formula  space group  case  functional  remark  result  experimental value
Cr–Lu pair (neutral atoms, isolated)  -  lowest electronic state found, relative to the separate atoms  scalar-relativistic PBE0  not checked against measurements  interaction potential at an internuclear distance of 1.3 Å 28.21 eV; interaction potential at an internuclear distance of 1.4 Å 17.44 eV; interaction potential at an internuclear distance of 1.5 Å 10.65 eV; interaction potential at an internuclear distance of 1.6 Å 6.394 eV; interaction potential at an internuclear distance of 1.8 Å 2.397 eV; interaction potential at an internuclear distance of 2 Å 1.006 eV  -
ZrO<sub>2</sub>(-111) (monoclinic, fluorinated surface, 18.0 F/nm²)  -  reaction Zr(NMe2)2* + 2 F* → Zr vacancy + ZrF2(NMe2)2(g) at a top Zr atom (originally bonded to already come out onto the surface, 6.4 Å from its site, and has 6 F), in a rebuilt form of the surface, 1.33 nm² cell  ωB97M-V//r2SCAN+rVV10  not checked against measurements; includes a rearrangement of the surface; the surface has many rebuilt forms, and lower ones may exist; the surface is metastable, as it has a lower form  E<sub>des</sub>(etch product) 3.23 eV  -
α-cristobalite SiO<sub>2</sub>(101) surface with 4.9 single silanol groups per nm²  -  band of the symmetric C-H stretch of CH2 bonded to two C (one mode per cell) at the reacting site after the step O-H* + Si(nPr)(OMe)3 → O-Si(nPr)(OMe)2* + MeOH, 1.6 nm² cell  DFT (PBEsol)  the product may have lower forms  d<sub>avg</sub> of the bonds involved in the stretching mode 1.105 Å  -
the gas-phase reaction WBr4 + NH3 → WBr3(NH2) + HBr  -  -  transition-state theory on PBE0-D3(BJ)  not checked against measurements; the barrier from the reactants' complex may be much higher  log10 of the pseudo-first-order rate coefficient (s⁻¹) at 200 °C under 100 Pa of the co-reactant -2.6; log10 of the pseudo-first-order rate coefficient (s⁻¹) at 300 °C under 100 Pa of the co-reactant -1.5; log10 of the pseudo-first-order rate coefficient (s⁻¹) at 400 °C under 100 Pa of the co-reactant -0.7  -
V_O in a-In-Ga-Zn-O (In:Ga:Zn = 2:1:2)  -  mean over O sites bonded to 1 Ga + 2 Zn  r2SCAN meta-GGA  a learned potential made the glass; not checked against measurements  ΔE<sub>site</sub> relative to the average oxygen site (charge +2) 0.43 eV  -
InGaZnO<sub>4</sub> quenched into the amorphous state at 270 K ps⁻¹  -  O atom (neighbours Zn at 1.92 Å (which has 4 O), Zn at 1.95 Å (4 O), Zn at 1.99 Å (4 O), Zn at 2.03 Å (4 O); 3.13 Å from the defect) at an O vacancy (charge +2; the missing O was bonded to 2 In and 2 Zn; nearest metals In at 2.2 Å, In at 2.4 Å, Zn at 2.7 Å, Zn at 2.9 Å and Zn at 3.1 Å)  r2SCAN ΔSCF  not checked against measurements; a learned potential made the glass; without the cell's charged background, about 0.2 eV higher per unit of positive charge  O 1s BE shift vs. mean O BE of the defect-free film 0.78 eV  -
amorphous In-Ga-Zn-O (In:Ga:Zn = 5:1:3)  -  O atom (bonded to 1 In, 1 Ga and 2 Zn; 3.41 Å from the defect) at an O vacancy (charge 0; the missing O was bonded to 3 In and 1 Ga; nearest metals In at 2.0 Å, In at 2.1 Å, In at 2.3 Å, Ga at 2.6 Å and In at 3.5 Å)  r2SCAN meta-GGA  such values missed their lab check; a learned potential made the glass; it may ionize in a larger cell  ¹⁷O QCC (C_Q) 3.39 MHz; EFG asymmetry parameter η 0.33  -
TiC(100)-supported Au_3 cluster (bare support)  -  lowest form found, unreacted with the surface  r2SCAN+rVV10  this method missed its lab check  energy per atom to break the cluster up completely into isolated adatoms on the surface 0.64 eV; dissociation energy for loss of one atom as an isolated adatom 1.30 eV; E<sub>form</sub> per atom (vs. bulk metal) 0.74 eV; mean adsorption energy per atom relative to free atoms (positive = exothermic) 3.08 eV  -
RuO4 adsorbed on Si(111), with one H on each top Si atom  -  coverage 0.87 per nm², intact  RPBE-D3//r2SCAN+rVV10  not checked against measurements; at best metastable, as a reacted form is lower in r2SCAN+rVV10; a bond of the surface opens  ΔE<sub>ads</sub> (negative means binding) -1.94 eV  -
amorphous In-Ga-Zn oxide (In:Ga:Zn = 5:1:6)  -  In atom (bonded to 6 O; 3.03 Å from the defect) at an O vacancy holding one H (charge -1; as H on metal; the missing O was bonded to 2 In and 2 Zn; nearest metals Zn at 1.8 Å, In at 2.0 Å, Zn at 2.3 Å, In at 2.7 Å and In at 3.7 Å)  LAK on r2SCAN geometries  such values missed their lab check, which had only other elements; a learned potential made the glass; it may ionize in a larger cell; metals trap two of the electrons, and in HSE06 such forms are almost never as stable as charge +1  ¹¹⁵In C_Q 174 MHz  -
non-crystalline In-Zn oxide of metal composition In:Zn = 1:3  -  O atom (bonded to 3 In and 1 Zn; 3.89 Å from the defect) at an O vacancy holding one H (charge +1; as H on metal; the missing O was bonded to 2 In and 2 Zn; nearest metals Zn at 1.8 Å, In at 2.2 Å, In at 2.4 Å, Zn at 2.6 Å and Zn at 3.0 Å)  LAK on r2SCAN geometries  such values missed their lab check; a learned potential made the glass; the sign means little, as η is near 1  ¹⁷O QCC (C_Q) 1.69 MHz  -
non-crystalline Ga-Zn oxide of metal composition Ga:Zn = 5:1  -  O atom (bonded to 3 Ga and 1 Zn; 2.53 Å from the defect) at an O vacancy holding one H (charge +1; as H on metal; the missing O was bonded to 3 Ga; nearest metals Ga at 1.8 Å, Ga at 2.2 Å, Ga at 2.4 Å, Ga at 3.3 Å and Ga at 3.5 Å)  r2SCAN meta-GGA  not checked against measurements; a learned potential made the glass; without the cell's charged background, about 0.2 eV higher per unit of positive charge; with the core hole its sign may differ  O 1s binding energy shift without final-state effects, relative to the O average in the defect-free film 0.53 eV; initial-state O 1s core-level shift (CLS) from the same atom's binding energy in the pristine structure 0.24 eV  -
first transition state in the aqueous cleavage of the Si-Si bond of SiH3-SiH3 (a cluster model of silicon) by H2F3⁻  -  3 further explicit waters, etchant at 1 mol/L, associative path; at this point: Si-F forms and 2 H transfers  B3LYP-D4/C-PCM  -  length of the Si–Si bond to the leaving group 2.404 Å; absolute value of the imaginary frequency 136 cm^-1; forming Si–F bond distance 2.154 Å; angle θ between the incipient bond and the bond to the leaving group (LG) 179 deg  -
5-layer stack of WS2 in AbA BaB CbC BcB CbC stacking  -  sites lettered from the bottom, anions in capitals  rev-vdW-DF2 with spin-orbit coupling  not checked against measurements  V_2 − V_1 (mean electrostatic potential at each layer's atoms, layers numbered from the bottom) 9.1 mV; V_3 − V_2 (mean electrostatic potential at each layer's atoms, layers numbered from the bottom) 60.2 mV; V_4 − V_3 (mean electrostatic potential at each layer's atoms, layers numbered from the bottom) -0.3 mV; V_5 − V_4 (mean electrostatic potential at each layer's atoms, layers numbered from the bottom) -8.1 mV  -
zinc-blende CdTe  F-43m  -  DFT (PBEsol)  -  lattice parameter a 6.495 Å  a = 6.477 Å (sphalerite, 298 K)
dissociation of adsorbed cyclo[C(CH<sub>2</sub>CH<sub>3</sub>)(SiH<sub>3</sub>)CHCHCHCH] into adsorbed EtCp and SiH<sub>3</sub> on the Si-terminated (111) surface of CoSi<sub>2</sub>  -  -  harmonic transition-state theory on rev-vdW-DF2  this method missed its lab check on barriers  log₁₀ of the forward rate constant k<sub>f</sub> (s⁻¹) at 200 °C 5.0; log₁₀ of the forward rate constant k<sub>f</sub> (s⁻¹) at 300 °C 6.3; log₁₀ of the forward rate constant k<sub>f</sub> (s⁻¹) at 400 °C 7.2; log10 of the reverse rate constant in s⁻¹ at 300 °C, per site at unit coverages -3.7; common logarithm of the reaction probability per molecule striking the surface from the gas at 300 °C -6.1  -
CH<sub>3</sub>CHCH<sub>2</sub> adsorbed on the Co(0001) surface  -  -  optB88-vdW//rev-vdW-DF2  the same calculation in rev-vdW-DF2 missed its lab check  binding energy to the surface (negative if bound) -1.06 eV; reaction energy of formation from gaseous CH<sub>4</sub> and gaseous H<sub>2</sub> 1.74 eV  -
gaseous CrI2⁻  -  anion of: chromium diiodide  ωB97M-V//ωB97X-D3(BJ)  -  ground-state multiplicity 6  -
clean ruthenium (0001) surface  -  tetrakis(dimethylamido)hafnium adsorbed on a full inhibitor layer of butylphosphonic acid (bound by BuPO3H2 → PC4H10O3* + ½ H2; 5.7 per nm²), 1.57 nm² cell, gas at 10 Pa  transition-state theory on rev-vdW-DF2//r2SCAN+rVV10  not checked against measurements; the reference layer relaxed to a lower form; with estimated vibrations  log10 of the equilibrium fractional coverage by the intact molecule at 250 °C, ignoring reactions -9.7  -
clean NiAl(110)  -  C atom (in C2H6In; bonded to 3 H and In; one of 2 alike) of reacted InMe3 (split into C2H6In (on Al and Ni) and CH3 (on Al and Ni)), coverage 1.08 per nm²  RPBE ΔSCF on r2SCAN+rVV10 geometries  not checked against measurements; other products may be lower  C 1s core-electron binding energy shift (ΔCEBE) from C attached to 3 H and one In in gaseous Me3In, with the substrate's pre-adsorption work function φ added -1.49 eV  -
Au at the Σ5 (210)[001] symmetric tilt grain boundary in fcc Cu  -  substituting for Cu 1.1 Å from the boundary plane, one solute atom per 0.86 nm²  r2SCAN meta-GGA  this method missed its lab check  solute binding energy relative to a substitutional site in bulk Cu, negative if bound -0.10 eV  -
amorphous In-Ga-Zn-O (In:Ga:Zn = 3:1:1)  -  O atom (neighbours In at 2.11 Å (which has 6 O), In at 2.13 Å (6 O), In at 2.14 Å (6 O), In at 2.40 Å (6 O)), defect-free, quenched sample 3, 1 eV broadening, energy scale calibrated to ZnO's measured peak  r2SCAN with a full core hole  not checked against measurements; a learned potential made the glass  absolute height of the 1st of 2 peaks in the oxygen K-edge absorption spectrum 0.99 Mb; O K-edge XAS intensity at the top of peak 2 of 2 (as a cross section) 0.96 Mb  -
amorphous In-Ga oxide (In:Ga = 1:1)  -  Ga atom (bonded to 5 O; to 4 O without the defect; 3.79 Å from the defect) at an O vacancy holding one H (charge -1; as H on metal; the missing O was bonded to 1 In and 2 Ga; nearest metals In at 1.5 Å, Ga at 1.7 Å, Ga at 2.7 Å, Ga at 3.5 Å and In at 3.7 Å)  r2SCAN meta-GGA  not checked against measurements; a learned potential made the glass; metals trap two of the electrons, and in HSE06 such forms are almost never as stable as charge +1; without the cell's charged background, about 0.2 eV higher per unit of positive charge; with the core hole its sign may differ  Ga 1s binding energy shift without final-state effects, relative to the Ga average in the defect-free film -0.17 eV; initial-state Ga 1s core-level shift (CLS) from the same atom's binding energy in the pristine structure -0.18 eV  -
hydroxylated monoclinic-phase HfO<sub>2</sub> (-111), OH site density 2.3 per nm² terminal plus 2.3 per nm² bridging  -  reaction O-Hf(C5H5)(NMe2)2* + H2O → O-Hf(C5H5)(NMe2)(OH)* + HNMe2 (co-reactant's ligand exchange; following O-H* + HfCp(NMe2)3 → O-Hf(C5H5)(NMe2)2* + HNMe2; the grafted Hf is bonded to two O of the surface), 1.31 nm² cell  r2SCAN+rVV10  -  d_Hf-O (new bond, final state) 2.10 Å  -